Compound, Space group, Case, Method, Remark, Result
iron diindium tetrasulfide (FeIn2S4), I-42m, -, PBEsol, -, density of states within about 0.2 eV of the Fermi level 0.331 states/eV per atom; spin polarisation near the Fermi level -99.93 %; shear modulus (Hill average) 17.78 GPa; Young's modulus (Hill average) 45.09 GPa; elastic constant C11 45.41 GPa; elastic constant C12 26.71 GPa
Cu2Nb, I4/mmm, "(100) surface plane, slab thickness = 6.8 Å", r2SCAN, -, density of states within about 0.2 eV of the Fermi level 0.789 states/eV per atom
NiSiTa, R-3m, "(10-11) surface plane, slab thickness = 6.6 Å", MS-PBEl, -, density of states within about 0.2 eV of the Fermi level 0.851 states/eV per atom
Hf4AuZnN2, P-6m2, "(11-20) surface, 8.0 Å film", PBEsol, -, density of states within about 0.2 eV of the Fermi level 0.567 states/eV per atom
LaCo2Ga5, Immm, "(100) surface, 7.9 Å film", r2SCAN, -, density of states within about 0.2 eV of the Fermi level 0.737 states/eV per atom
Cu5Al, P-62m, "(10-10) surface, 7.6 Å film", HSE06, -, density of states within about 0.2 eV of the Fermi level 0.248 states/eV per atom
Hg2Yb, -, "slab cut parallel to the (11-20) plane, approximately 10 Å thick, with Ag on the outermost Hg sites", PBEsol, doubtful, density of states within about 0.2 eV of the Fermi level 1.401 states/eV per atom
Au5Cu4, I4/mmm, "(001) surface plane, slab thickness = 7.3 Å", SG4, doubtful, density of states within about 0.2 eV of the Fermi level 0.275 states/eV per atom